Calculated properties

Calculations on Ni2CuAl (#139) with PBEsol (remark: without LO-TO splitting) yield a highest phonon wavenumber at q = 0 (without LO–TO splitting) of 335 cm⁻¹. Calculations on B4N3P (#8) with PBEsol (remark: doubtful) yield an ε(0) of 9.0. With WC, we obtain for YZrIn2 (#225) an average DOS within approximately ±0.2 eV of the Fermi level of 1.226 states/eV per atom and a mean magnitude of the group velocity on the Fermi surface of 2.839 10⁵ m/s. With r2SCAN, we obtain for MgAu2Sn (Pm) a volume per atom of 20.2 Å³ per atom. Calculations on VWCN (R-3m) with r2SCAN yield a formation energy per atom of -0.38 eV/atom. Calculations on Ga4S4TeSe (#44) (same cell size and shape as Al4S4TeSe) with r2SCAN yield a mean nearest-neighbour (NN) spacing of 2.321 Å and a mean Ga-site bond distance (CN = 4) of 2.356 Å. With rVV10, we obtain for O (#63) (external pressure of 3 GPa) (remark: without LO-TO splitting) a highest phonon wavenumber at q = 0 (without LO–TO splitting) of 1499 cm⁻¹. Calculations on Tl2HSeBr (P21/m) with PBEsol yield a formation energy per atom of -0.44 eV/atom. With PBEsol, we obtain for VTiSiC3 (#156) (shear strain of +1.2% between the [11-20] and [1-100] directions) (remark: without LO-TO splitting) a highest phonon wavenumber at q = 0 (without LO–TO splitting) of 781 cm⁻¹. With LDA, we obtain for RhSn (#194) (remark: without LO-TO splitting) a highest phonon wavenumber at q = 0 (without LO–TO splitting) of 215 cm⁻¹. With HSE06, we obtain for Al3BAs4 (#38) (same cell size and shape as Al3BP4) a calculated E_gap of 1.27 eV. Calculations on Nb2W2CN3 (#6) with SevenNet-l3i5 (machine-learned potential) yield a formation energy per atom of -0.53 eV/atom. With evGW0@r2SCAN, we obtain for TaBiV2O10 (#38) (same cell size and shape as TaNbV2O10) a calculated lowest direct band-gap energy E_dir of 2.732 eV. With HSE06, we obtain for CeTaSbO (#129) a magnetic moment of 0.19 μ_B/atom. With PBEsol, we obtain for C3Si7 (#160) a volume per atom of 13.1 Å³ per atom. With PBEsol, we obtain for ZrMoN2 (#38) a ρ(300 K) of 39.5 μΩ-cm. Calculations on Na2In2SiGe3O12 (#1) with HLE16 yield an effective mass of electrons of 0.47 m_0. Calculations on FePdPt2 (#123) (uniaxially strained by +1.5% along [110]) with r2SCAN (remark: doubtful) yield a spin polarisation of the electronic states near the Fermi level of -42.50 %. With r2SCAN, we obtain for Ba2GeSe4 (#40) a ρ of 4.780 g/cc, a mean nearest-neighbour (NN) spacing of 2.595 Å, a cell parameter a of 10.72 Å, a b of 11.06 Å, a c-axis lattice parameter of 7.770 Å and a mean Ba-site bond distance (CN = 8) of 3.454 Å. With BEEF-vdW, we obtain for V4Rh (#12) a formation energy per atom of -0.21 eV/atom. Calculations on marcasite-type RuTe2 (#58) with PBEsol+DMFT yield a largest lasting magnetic moment of any d shell in the paramagnetic regime of 0.018 μB and a highest instantaneous on-site magnetic moment of the d electrons of 1.327 μB. Calculations on RbK4AuP2 (#166) with PBEsol yield an incompressibility of 22 GPa. Calculations on MgCd5S4Se2 (#8) with HSE06 yield an average distance d_avg from Se to the 4 nearest atoms of 2.627 Å. Calculations on TiTaZn2 (#123) with HISS yield a magnetic moment of 0.29 μ_B/atom.